DFT results

Task: estimate the r2SCAN+rVV10 result for one Y atom on free-standing pristine monolayer GaS (at its deepest site) (remark: a lower state that displaces an atom of the sheet isn't counted).
Answer: distance from the sheet's mid-plane 3.53 Å, Bader charge of Y 1.75 e, Hirshfeld moment of Y 0.17 μB, net spin moment 1 μB, shortest Y-S distance 2.57 Å and shortest Y-Ga distance 2.69 Å

Q: What does r2SCAN+rVV10 give for Mo single atom + V_S(top) + V_S(bottom), nearest pair, in free-standing 1T-ZrS2 monolayer (in its most strongly bound position)?
A: The distance from the sheet's mid-plane is 1.91 Å, the Bader charge of Mo is 0.37 e, the shortest Mo-S distance is 2.32 Å and the shortest Mo-Zr distance is 2.83 Å.

Task: estimate the r2SCAN+rVV10 result for one Au adatom on free-standing monolayer 1H-MoS2 with a 21.8° pentagon/heptagon tilt grain boundary (Mo-Mo bonded) (adsorbed state, relaxed) (remark: this method missed its lab check).
Answer: distance from the sheet's mid-plane 2.34 Å

Task: estimate the r2SCAN+rVV10 result for Bi adatom on free-standing graphene with a divacancy having 4 edge C atoms substituted by O (adsorbed state, relaxed) (remark: this method missed its lab check).
Answer: distance from the sheet's mid-plane 3.24 Å

Task: estimate the r2SCAN+rVV10 result for Ga adatom on free-standing monovacancy graphene (one C atom missing) (TS for passing through the sheet).
Answer: distance from the sheet's mid-plane 0.06 Å, Bader charge of Ga 1.31 e, shortest Ga-C distance 1.74 Å and deformation energy of the sheet 2.17 eV

Q: What does r2SCAN+rVV10 give for single Ca atom on freestanding pristine monolayer 1H-MoTe2 (TS for passing through the sheet)?
A: The distance from the sheet's mid-plane is 1.31 Å, the Bader charge of Ca is 1.30 e, the Hirshfeld moment of Ca is 0.07 μB, the net spin moment is 0 μB, the shortest Ca-Te distance is 2.69 Å and the shortest Ca-Mo distance is 2.98 Å.

Q: What does r2SCAN+rVV10 give for one Hf atom on free-standing pristine monolayer 1T-SnS2 (where it lands) (remark: this method missed its lab check)?
A: The distance from the sheet's mid-plane is 2.44 Å.

Q: What does rev-vdW-DF2 give for single Mn atom on freestanding 1H-NbS2 monolayer with an S divacancy formed by removing the top and bottom S atoms of one column (adsorbed state, relaxed) (remark: the same calculation in r2SCAN+rVV10 missed its lab check)?
A: The distance from the sheet's mid-plane is 2.05 Å.

Q: What does r2SCAN+rVV10 give for one Sb adatom on free-standing monolayer h-BN with a four-atom hole (one N and its three neighbours) whose 6 rim atoms are replaced by O (TS for passing through the sheet)?
A: The distance from the sheet's mid-plane is 0.00 Å, the Bader charge of Sb is 0.11 e, the Hirshfeld moment of Sb is 0.65 μB, the net spin moment is 1 μB, the shortest Sb-O distance is 2.61 Å and the shortest Sb-B distance is 2.99 Å.

Task: estimate the r2SCAN+rVV10 result for one Mo atom on free-standing monolayer 1H-MoSe2 with one Mo vacancy (adsorbed state, relaxed) (remark: this method missed its lab check).
Answer: distance from the sheet's mid-plane 2.42 Å

Task: estimate the r2SCAN+rVV10 result for individual Cs atom on free-standing graphene with a pore-6 defect (six atoms of one ring removed) and 6 N substitutionals on the rim sites (TS for passing through the sheet).
Answer: distance from the sheet's mid-plane 0.00 Å, Bader charge of Cs 0.86 e, Hirshfeld moment of Cs 0.00 μB, net spin moment 0 μB, shortest Cs-N distance 2.87 Å and deformation energy of the sheet 0.09 eV

Q: What does r2SCAN+rVV10 give for one Al atom on free-standing graphene with a divacancy (at the transition state for passing through)?
A: The distance from the sheet's mid-plane is 1.66 Å, the Bader charge of Al is 1.17 e, the Hirshfeld moment of Al is 0.37 μB, the net spin moment is 1 μB, the shortest Al-C distance is 2.17 Å and the deformation energy of the sheet is 0.89 eV.

Task: estimate the r2SCAN+rVV10 result for single Ru atom on freestanding pristine monolayer 1H-MoS2 (TS for passing through the sheet).
Answer: distance from the sheet's mid-plane 0.31 Å, Bader charge of Ru 0.26 e, Hirshfeld moment of Ru 0.00 μB, net spin moment 0 μB, shortest Ru-S distance 2.23 Å and shortest Ru-Mo distance 2.31 Å

Q: What does r2SCAN+rVV10 give for one K atom on free-standing pristine monolayer GaS (where it lands) (remark: this method missed its lab check)?
A: The distance from the sheet's mid-plane is 4.64 Å.

Q: What does r2SCAN+rVV10 give for one Ga atom on free-standing monolayer 1H-MoS2 with a 21.8° tilt boundary of pentagons and heptagons, with S-S bonds (at the transition state for passing through)?
A: The distance from the sheet's mid-plane is 1.86 Å, the Bader charge of Ga is 0.88 e, the Hirshfeld moment of Ga is 0.29 μB, the net spin moment is 1 μB, the shortest Ga-S distance is 2.26 Å and the shortest Ga-Mo distance is 2.91 Å.

Q: What does rev-vdW-DF2 give for one Bi atom on free-standing monolayer 1H-TaS2 with two S vacancies, one in each face and as close as they can be (where it lands) (remark: the same calculation in r2SCAN+rVV10 missed its lab check)?
A: The distance from the sheet's mid-plane is 2.46 Å.

Q: What does r2SCAN+rVV10 give for Al on free-standing 1L h-BN with an H-passivated single-ring hexavacancy, one H on each of its 6 edge atoms (adsorbed state, relaxed) (remark: this method missed its lab check)?
A: The distance from the sheet's mid-plane is 2.09 Å.

Q: What does rev-vdW-DF2 give for single V atom on freestanding pristine monolayer 1H-TaS2 (adsorbed state, relaxed) (remark: the same calculation in r2SCAN+rVV10 missed its lab check)?
A: The distance from the sheet's mid-plane is 2.06 Å.

Task: estimate the r2SCAN+rVV10 result for single gallium adatom on suspended monolayer GaS without defects (adsorbed state, relaxed) (remark: this method missed its lab check).
Answer: distance from the sheet's mid-plane 4.25 Å

Task: estimate the r2SCAN+rVV10 result for single Ti atom on freestanding 1H-MoSe2 monolayer with two adjacent Se column vacancies (four Se atoms missing) (in its most strongly bound position).
Answer: distance from the sheet's mid-plane 1.64 Å, Bader charge of Ti 1.27 e, Hirshfeld moment of Ti 0.81 μB, net spin moment 2 μB, shortest Ti-Mo distance 2.50 Å and shortest Ti-Se distance 2.51 Å

Task: estimate the r2SCAN+rVV10 result for one N atom on free-standing pristine monolayer 1H-MoS2 (at a site where it displaces an atom of the sheet) (remark: bonds of the sheet break open).
Answer: distance from the sheet's mid-plane 1.16 Å, lateral distance from the defect's centre 1.79 Å, shortest distance from the guest N to the sheet's S 1.64 Å and shortest distance from the guest N to the sheet's Mo 2.14 Å

Task: estimate the r2SCAN+rVV10 result for isolated Cr atom on a suspended pristine 1T-HfSe2 monolayer (adsorbed state, relaxed) (remark: this method missed its lab check).
Answer: distance from the sheet's mid-plane 2.34 Å

Q: What does r2SCAN+rVV10 give for single In atom on freestanding graphene with an alternating N/O-substituted divacancy of 4 rim atoms (TS for passing through the sheet)?
A: The distance from the sheet's mid-plane is 1.38 Å, the Bader charge of In is 0.92 e, the Hirshfeld moment of In is 0.21 μB, the net spin moment is 1 μB, the shortest In-O distance is 2.24 Å and the shortest In-N distance is 2.42 Å.

Q: What does r2SCAN+rVV10 give for Mn single atom + V_Se(top) + V_Se(bottom), nearest pair, in free-standing 1T-HfSe2 monolayer (TS for passing through the sheet) (remark: the top is a crossing of two electronic states)?
A: The distance from the sheet's mid-plane is 0.03 Å, the Bader charge of Mn is 0.37 e, the shortest Mn-Se distance is 2.54 Å, the shortest Mn-Hf distance is 2.82 Å and the deformation energy of the sheet is 0.94 eV.

Q: What does r2SCAN+rVV10 give for K adatom on suspended single-layer 1H-MoS2 with a single Nb_Mo substitution (TS for passing through the sheet)?
A: The distance from the sheet's mid-plane is 0.00 Å, the Bader charge of K is 0.60 e, the Hirshfeld moment of K is 0.01 μB, the net spin moment is 0 μB, the shortest K-Mo distance is 2.29 Å and the shortest K-S distance is 2.60 Å.

Q: What does r2SCAN+rVV10 give for individual Sb atom on a free-standing 1H-MoS2 membrane with a single-atom Mo vacancy (adsorbed state, relaxed) (remark: this method missed its lab check)?
A: The distance from the sheet's mid-plane is 2.65 Å.

Task: estimate the r2SCAN+rVV10 result for one Kr atom on free-standing graphene with a six-atom hole (one ring) (at the saddle point for passage through the sheet).
Answer: distance from the sheet's mid-plane 0.01 Å, lateral distance from the defect's centre 0.00 Å, Bader charge of Kr 0.07 e, shortest distance from the guest Kr to the sheet's C 2.94 Å, widening of the opening (mean in-plane move of the nearest atoms away from the guest) 0.02 Å and largest displacement of an atom of the sheet 0.02 Å

Task: estimate the r2SCAN+rVV10 result for single Bi atom on freestanding pristine monolayer 1H-MoTe2 (TS for passing through the sheet).
Answer: distance from the sheet's mid-plane 4.37 Å, Bader charge of Bi 0.37 e, Hirshfeld moment of Bi 0.56 μB, net spin moment 1 μB, shortest Bi-Te distance 2.65 Å and deformation energy of the sheet 4.73 eV

Q: What does rev-vdW-DF2 give for single Rh atom on freestanding pristine monolayer 1H-TaS2 (TS for passing through the sheet)?
A: The distance from the sheet's mid-plane is 0.61 Å, the Bader charge of Rh is -0.06 e, the Hirshfeld moment of Rh is 0.00 μB, the net spin moment is 0 μB, the shortest Rh-S distance is 2.33 Å and the shortest Rh-Ta distance is 2.42 Å.

Task: estimate the r2SCAN+rVV10 result for one Pd atom on free-standing pristine graphene, at 2% biaxial tension (adsorbed state, relaxed) (remark: this method missed its lab check).
Answer: distance from the sheet's mid-plane 2.06 Å

Q: What does rev-vdW-DF2 give for one Ga atom on free-standing monolayer 1H-TaS2 with one Ta vacancy (at its deepest site)?
A: The distance from the sheet's mid-plane is 0.93 Å, the Bader charge of Ga is 1.10 e, the Hirshfeld moment of Ga is 0.00 μB, the net spin moment is 0 μB and the shortest Ga-S distance is 2.27 Å.

Task: estimate the r2SCAN+rVV10 result for single Mo atom on freestanding 1H-WS2 monolayer with an S divacancy formed by removing the top and bottom S atoms of one column (adsorbed state, relaxed) (remark: this method missed its lab check).
Answer: distance from the sheet's mid-plane 1.95 Å